DFT results

Crystal; Symmetry; Case; Functional; Remark; Result
Cr-Ir compound CrIr5; Cmmm; (010)-oriented surface, 17.0-Å-thick slab; r2SCAN; doubtful; E_vac − EF 5.29 eV
Sc6NiZn5; Cmmm; (010) surface, 6.9 Å film; LDA; -; D(E) averaged from about 0.2 eV below to about 0.2 eV above EF 1.200 states/eV per atom
scandium zirconium tin carbide ScZrSnC; P63mc; (11-20)-oriented surface, 8.3-Å-thick slab; GAM; doubtful: it includes the strain energy of another functional's geometry; surface energy γ 1.83 J/m2
MgSc2Sn; P4/mmm; neutral Sc-on-Sn antisite, 32-atom cell; r2SCAN+D3(BJ); -; D(E) averaged from about 0.4 eV below to about 0.4 eV above EF 0.947 states/eV per atom
CoNi6Sb; P4/mmm; neutral Ni vacancy (next to 8 Ni and 4 Sb), 32-atom cell; PBEsol; -; "D(E) averaged from about 0.4 eV below to about 0.4 eV above EF 1.184 states/eV per atom; DOS spin polarization near EF -54.58 %; net spin magnetic moment per cell 16.24 Bohr magnetons; largest atomic spin magnetic moment 1.842 Bohr magnetons"
Cr-Al compound CrAl4; I4/m; (001)-oriented surface, 10.3-Å-thick slab; LDA; doubtful: it includes the strain energy of another functional's geometry; surface energy γ 1.89 J/m2
ordered SiS0.5Se1.5; Cm; arsenic-on-selenium substitution (As_Se) (site 3 of 3), site fraction 1/18; SOGGA11; -; computed occupied-unoccupied gap 0.436 eV
uranium tungsten boride UWB4; Cmmm; -; HISS; -; "D(E) averaged from about 0.4 eV below to about 0.4 eV above EF 0.198 states/eV per atom; DOS spin polarization near EF -7.28 %; largest atomic spin magnetic moment 1.665 Bohr magnetons"
Fe5B2Ge; I4/mcm; -; PBEsol; -; formation energy per atom -0.29 eV/atom
Ti2ZrMoSe8; C2/m; sheet, 1 layer; r2SCAN+rVV10; -; "D(E) averaged from about 0.2 eV below to about 0.2 eV above EF 0.263 states/eV per atom; DOS spin polarization near EF 71.79 %; largest atomic spin magnetic moment 1.615 Bohr magnetons"
Ti-Nb-Mo compound TiNb2Mo3; P4/mmm; -; HSE06; -; computed E_gap 0.00 eV
copper gallium chromium sulfide CuGaCr4S8; F-43m; neutral vacancy on the chromium sublattice (V_Cr), supercell of 28 atoms; r2SCAN; not the ground state; "net spin magnetic moment per cell 18 Bohr magnetons; largest atomic spin magnetic moment 2.867 Bohr magnetons"
Al6BAs7; R3m; -; HSE06; -; "computed largest energy gap near the Fermi level 1.076 eV; computed occupied-unoccupied gap 1.076 eV"
Na2CdSiSe3S; Cm; -; PET-OMAD-S (machine-learned potential); -; "Voigt–Reuss–Hill shear modulus 13.94 GPa; polycrystalline Young's modulus (Hill) 35.79 GPa; highest Γ-point phonon frequency of the simulation cell 475.2 1/cm; enthalpy of mixing ΔH_mix from the I-42m end members Na2CdSiSe4 and Na2CdSiS4 2.147 meV per atom; ν_VRH 0.284; longitudinal sound velocity vl (polycrystalline) 3.314 km s⁻¹"
Rh-Zn-Ga compound RhZn2Ga; P4/mmm; silver-on-rhodium substitution (Ag_Rh), site fraction 1/8; PBEsol; -; D(E) averaged from about 0.4 eV below to about 0.4 eV above EF 0.339 states/eV per atom
calcium nickel oxide CaNiO3; R-3c; -; r2SCAN+rVV10; doubtful: it includes the strain energy of another functional's geometry; formation energy per atom -1.88 eV/atom